antipolar orthorhombic (Pbca) HfO2 with Y on 6.25% of the cation sites and V on 6.25% of the cation sites, stress-free, one quasi-random Hf28Y2V2O64 cell | r2SCAN+rVV10 (remark: not checked against measurements) | ΔE relative to the polar Pca2_1 phase -7.3 meV per formula unit
antipolar orthorhombic (Pbca) HfO2 with N on 3.12% of the anion sites and H on 3.12% of the anion sites, unstrained Hf<sub>32</sub>O<sub>60</sub>N<sub>2</sub>H<sub>2</sub> supercell | HSE06 on r2SCAN+rVV10 geometries (remark: not checked against measurements) | ΔE relative to the polar Pca2_1 phase -13.9 meV per formula unit
tetragonal (P42/nmc) Hf0.25Zr0.75O2 with Sr on 6.25% of the cation sites and compensating vacancies on 3.12% of the O sites, stress-free, one quasi-random Zr23Hf7Sr2O62 cell | HSE06 on r2SCAN+rVV10 geometries (remark: the same calculation in r2SCAN+rVV10 missed its lab check; the tetragonal cell is distorted, and is tetragonal only on average; nearer to cubic than to tetragonal) | ΔE relative to the polar Pca2_1 phase -27.3 meV per formula unit
P21/c monoclinic phase of HfO<sub>2</sub> with Ca dopants on 3.12% of cation sites and Nb co-dopants on 6.25%, 0 GPa, Hf<sub>29</sub>Nb<sub>2</sub>CaO<sub>64</sub> quasirandom supercell, single configuration | r2SCAN+rVV10 (remark: not checked against measurements) | ΔE relative to the polar Pca2_1 phase -40.6 meV per formula unit
t-phase Hf<sub>0.25</sub>Zr<sub>0.75</sub>O<sub>2</sub> (P42/nmc) with 6.25% Mg (cation-site basis) and 3.12% compensating O vacancies (O-site basis), 0 GPa, Zr<sub>23</sub>Hf<sub>7</sub>Mg<sub>2</sub>O<sub>62</sub> quasirandom supercell, single configuration | DFT-LDA (remark: the same calculation in r2SCAN+rVV10 missed its lab check) | ΔE relative to the polar Pca2_1 phase -20.2 meV per formula unit
ZrO<sub>2</sub> in the monoclinic P21/c phase, anion-codoped with N (3.12% of anion sites) and Cl (3.12% of anion sites), unstrained Zr<sub>32</sub>O<sub>60</sub>N<sub>2</sub>Cl<sub>2</sub> supercell | r2SCAN meta-GGA (remark: not checked against measurements) | ΔE relative to the polar Pca2_1 phase -59.8 meV per formula unit
P21/c monoclinic phase of Hf<sub>0.25</sub>Zr<sub>0.75</sub>O<sub>2</sub> with Mg dopants at 3.12% of cation sites and charge-neutralizing O vacancies at 1.56% of sites, 0 GPa, Zr<sub>24</sub>Hf<sub>7</sub>MgO<sub>63</sub> quasirandom supercell, single configuration | r2SCAN meta-GGA (remark: not checked against measurements) | ΔE relative to the polar Pca2_1 phase -52.4 meV per formula unit
monoclinic (P21/c) Hf0.5Zr0.5O2 with Sc on 6.25% of the cation sites and Cl on 3.12% of the anion sites, stress-free, one quasi-random Hf15Zr15Sc2O62Cl2 cell | DFT (PBEsol) (remark: not checked against measurements) | ΔE relative to the polar Pca2_1 phase -59.4 meV per formula unit
P21/c monoclinic phase of Hf<sub>0.75</sub>Zr<sub>0.25</sub>O<sub>2</sub> with Ba dopants at 6.25% of cation sites and charge-neutralizing O vacancies at 3.12% of sites, 0 GPa, Hf<sub>23</sub>Zr<sub>7</sub>Ba<sub>2</sub>O<sub>62</sub> quasirandom supercell, single configuration | DFT (PBEsol) (remark: not checked against measurements) | ΔE relative to the polar Pca2_1 phase -29.5 meV per formula unit
P42/nmc tetragonal Hf<sub>0.5</sub>Zr<sub>0.5</sub>O<sub>2</sub>:(Gd,F), Gd on 12.5% of cation sites, F on 6.25% of anion sites, 0 GPa, Hf<sub>14</sub>Zr<sub>14</sub>Gd<sub>4</sub>O<sub>60</sub>F<sub>4</sub> quasirandom supercell, single configuration | HSE06 on r2SCAN+rVV10 geometries (remark: the same calculation in r2SCAN+rVV10 missed its lab check) | ΔE relative to the polar Pca2_1 phase 31.8 meV per formula unit
tetragonal (P42/nmc) HfO2 with Ho on 6.25% of the cation sites and compensating vacancies on 1.56% of the O sites, stress-free, one quasi-random Hf30Ho2O63 cell | HSE06 on r2SCAN+rVV10 geometries (remark: the same calculation in r2SCAN+rVV10 missed its lab check) | ΔE relative to the polar Pca2_1 phase 39.0 meV per formula unit
Ga-doped orthorhombic Pbcn Hf<sub>0.75</sub>Zr<sub>0.25</sub>O<sub>2</sub> with 6.25% of cation sites doped and charge-compensating O vacancies on 1.56% of O sites, 0 GPa, Hf<sub>23</sub>Zr<sub>7</sub>Ga<sub>2</sub>O<sub>63</sub> quasirandom supercell, single configuration | r2SCAN meta-GGA (remark: not checked against measurements) | ΔE relative to the polar Pca2_1 phase 30.9 meV per formula unit
P21/c monoclinic phase of HfO<sub>2</sub> with Mg dopants on 6.25% of cation sites and Nb co-dopants on 12.5%, 0 GPa, Hf<sub>26</sub>Nb<sub>4</sub>Mg<sub>2</sub>O<sub>64</sub> quasirandom supercell, single configuration | DFT-LDA (remark: not checked against measurements) | ΔE relative to the polar Pca2_1 phase -62.2 meV per formula unit
tetragonal (P42/nmc) ZrO<sub>2</sub> with N on 1.56% and Cl on 1.56% of the anion sites, unstrained Zr<sub>32</sub>O<sub>62</sub>NCl supercell | r2SCAN meta-GGA (remark: the same calculation in r2SCAN+rVV10 missed its lab check) | ΔE relative to the polar Pca2_1 phase 38.8 meV per formula unit
tetragonal (P42/nmc) HfO<sub>2</sub> co-doped with 12.5 at.% Sc and 6.25 at.% Mo (cation basis), 0 GPa, Hf<sub>26</sub>Sc<sub>4</sub>Mo<sub>2</sub>O<sub>64</sub> quasirandom supercell, single configuration | r2SCAN+rVV10 (remark: this method missed its lab check; the tetragonal cell is distorted, and is tetragonal only on average) | ΔE relative to the polar Pca2_1 phase 26.9 meV per formula unit
tetragonal (P42/nmc) HfO<sub>2</sub> with 12.5% La on the cation sublattice and 3.12% compensating vacancies on the O sublattice, dopant layers filling adjacent cation planes in turn perpendicular to the polar phase's a axis, unstrained Hf<sub>28</sub>La<sub>4</sub>O<sub>62</sub> supercell | r2SCAN+rVV10 (remark: this method missed its lab check; the tetragonal cell is distorted, and is tetragonal only on average) | ΔE relative to the polar Pca2_1 phase -36.8 meV per formula unit
europium-doped HfO<sub>2</sub>, antipolar orthorhombic phase (Pbca), 6.25% of cation sites doped, 1.56% of oxygen sites vacant as compensation, 0 GPa, Hf<sub>30</sub>Eu<sub>2</sub>O<sub>63</sub> quasirandom supercell, single configuration | HSE06 on r2SCAN+rVV10 geometries (remark: not checked against measurements) | ΔE relative to the polar Pca2_1 phase -10.0 meV per formula unit
antipolar ZrO<sub>2</sub> (orthorhombic, Pbca, No. 61) with cation-site occupancies of 6.25% La and 6.25% Sc and a compensating O-site vacancy fraction of 3.12%, 0 GPa, Zr<sub>28</sub>La<sub>2</sub>Sc<sub>2</sub>O<sub>62</sub> quasirandom supercell, single configuration | DFT (PBEsol) (remark: not checked against measurements; a more distorted form of the stress-free polar phase is lower) | ΔE relative to the polar Pca2_1 phase -2.7 meV per formula unit
P21/c monoclinic phase of Hf<sub>0.5</sub>Zr<sub>0.5</sub>O<sub>2</sub> with Ca dopants on 6.25% of cation sites and Ta co-dopants on 12.5%, 0 GPa, Hf<sub>13</sub>Zr<sub>13</sub>Ta<sub>4</sub>Ca<sub>2</sub>O<sub>64</sub> quasirandom supercell, single configuration | DFT-LDA (remark: not checked against measurements) | ΔE relative to the polar Pca2_1 phase -57.5 meV per formula unit
antipolar orthorhombic (Pbca) Hf0.5Zr0.5O2 with Ga on 3.12% of the cation sites and P on 3.12% of the cation sites, stress-free, one quasi-random Hf15Zr15GaPO64 cell | r2SCAN meta-GGA (remark: not checked against measurements) | ΔE relative to the polar Pca2_1 phase 5.2 meV per formula unit
antipolar orthorhombic (Pbca) Hf0.25Zr0.75O2 with Si on 6.25% of the cation sites, stress-free, one quasi-random Zr23Hf7Si2O64 cell | HSE06 on r2SCAN+rVV10 geometries (remark: not checked against measurements; a more distorted form of the stress-free polar phase is lower) | ΔE relative to the polar Pca2_1 phase 28.9 meV per formula unit
monoclinic (P21/c) Hf0.5Zr0.5O2 with Si on 6.25% of the cation sites and Ce on 6.25% of the cation sites, stress-free, one quasi-random Hf14Zr14Si2Ce2O64 cell | r2SCAN+rVV10 (remark: not checked against measurements; the monoclinic phase is strongly distorted) | ΔE relative to the polar Pca2_1 phase -30.2 meV per formula unit
vacancy-compensated C-doped tetragonal HfO<sub>2</sub> (P42/nmc), with C on 3.12% of anion sites and vacancies on 3.12% of O sites, unstrained Hf<sub>32</sub>C<sub>2</sub>O<sub>60</sub> supercell | r2SCAN meta-GGA (remark: the same calculation in r2SCAN+rVV10 missed its lab check; the tetragonal cell is distorted, and is tetragonal only on average) | ΔE relative to the polar Pca2_1 phase -16.2 meV per formula unit
antipolar orthorhombic (Pbca) HfO2 with Gd on 12.5% of the cation sites and F on 6.25% of the anion sites, stress-free, one quasi-random Hf28Gd4O60F4 cell | r2SCAN meta-GGA (remark: not checked against measurements) | ΔE relative to the polar Pca2_1 phase -11.8 meV per formula unit
monoclinic (P21/c) ZrO2 with Si on 3.12% of the cation sites and Sn on 3.12% of the cation sites, stress-free, one quasi-random Zr30SiSnO64 cell | r2SCAN+rVV10 (remark: not checked against measurements) | ΔE relative to the polar Pca2_1 phase -30.3 meV per formula unit
antipolar orthorhombic (Pbca) ZrO2 with Eu on 6.25% of the cation sites and compensating vacancies on 1.56% of the O sites, stress-free, one quasi-random Zr30Eu2O63 cell | r2SCAN meta-GGA (remark: not checked against measurements) | ΔE relative to the polar Pca2_1 phase -3.6 meV per formula unit
yttrium–gadolinium co-doped tetragonal ZrO<sub>2</sub> (P42/nmc), on 3.12% and 3.12% of cation sites respectively, with 1.56% of O sites vacant as compensation, 0 GPa, Zr<sub>30</sub>YGdO<sub>63</sub> quasirandom supercell, single configuration | HSE06 on r2SCAN+rVV10 geometries (remark: the same calculation in r2SCAN+rVV10 missed its lab check) | ΔE relative to the polar Pca2_1 phase 4.9 meV per formula unit
antipolar orthorhombic (Pbca) ZrO2 with Ho on 12.5% of the cation sites and compensating vacancies on 3.12% of the O sites, stress-free, one quasi-random Zr28Ho4O62 cell | DFT-LDA (remark: not checked against measurements; a more distorted form of the stress-free polar phase is lower) | ΔE relative to the polar Pca2_1 phase -20.1 meV per formula unit
Al-W co-doped Pbcn HfO<sub>2</sub> (12.5 cat.% Al, 6.25 cat.% W), 0 GPa, Hf<sub>26</sub>Al<sub>4</sub>W<sub>2</sub>O<sub>64</sub> quasirandom supercell, single configuration | DFT-LDA (remark: not checked against measurements) | ΔE relative to the polar Pca2_1 phase 25.0 meV per formula unit
t-phase ZrO<sub>2</sub> (P42/nmc) with 18.8% Tm (cation-site basis) and 4.69% compensating O vacancies (O-site basis), 0 GPa, Zr<sub>26</sub>Tm<sub>6</sub>O<sub>61</sub> quasirandom supercell, single configuration | r2SCAN meta-GGA (remark: the same calculation in r2SCAN+rVV10 missed its lab check; the polar phase is strongly distorted; the tetragonal cell has distorted in this method; nearer to cubic than to tetragonal) | ΔE relative to the polar Pca2_1 phase -59.7 meV per formula unit
non-polar orthorhombic (Pbcn) HfO2 with Y on 6.25% of the cation sites and compensating vacancies on 1.56% of the O sites, with the dopants filling adjacent cation planes in turn, normal to the polar phase's c axis, stress-free, Hf30Y2O63 cell | DFT (PBEsol) (remark: not checked against measurements) | ΔE relative to the polar Pca2_1 phase 77.4 meV per formula unit
Ti-doped monoclinic Hf<sub>0.75</sub>Zr<sub>0.25</sub>O<sub>2</sub> (P21/c) with 3.12% of cation sites substituted, 0 GPa, Hf<sub>23</sub>Zr<sub>8</sub>TiO<sub>64</sub> quasirandom supercell, single configuration | r2SCAN+rVV10 (remark: not checked against measurements) | ΔE relative to the polar Pca2_1 phase -43.4 meV per formula unit